At the r2SCAN+U+rVV10 level, FeCa2O3Br (space group P4/nmm) shows a largest atomic moment of 3.76 μB, a magnetisation of 0.00 T and a lead of parallel spins over the best other order of -224 meV per magnetic atom. According to DFT (PBE), the (001) surface of Ru2KP2 (space group I4/mmm) has a surface energy of 0.34 J/m2. At the r2SCAN meta-GGA level, CoPrSb2 (space group P4/nmm) shows a formation energy of -0.69 eV/atom. At the r2SCAN meta-GGA level, FeB-type HfSi shows a mean surface energy of the equilibrium shape of 1.81 J/m², a share of the equilibrium shape on its main form of face of 38 %, a flatness of the equilibrium shape of 1.04, an elongation of the equilibrium shape of 1.18, a sphericity of the equilibrium shape of 0.92 and a formation energy of a 5 nm particle of -0.608 eV per atom.